Simulation summary

At the HSE06 on r2SCAN geometries level, an In atom (with a share of the trapped electrons; neighbours O at 2.12, 2.17, 2.20 and 2.57 Å; nearest metal Ga at 2.95 Å; 1.68 Å from the defect) at an O vacancy (charge 0; the missing O was bonded to 1 In, 1 Ga and 1 Zn; nearest metals In at 1.7 Å, Ga at 1.7 Å, Zn at 2.4 Å, Ga at 3.0 Å and Zn at 3.7 Å) in a-InGaZnO4 (low density, 4.75 g/cc) (remark: such values missed their lab check, which had only other elements; a learned potential made the glass) shows an indium-115 quadrupolar coupling C_Q of -267 MHz and an asymmetry parameter of the nuclear quadrupole interaction of 0.32.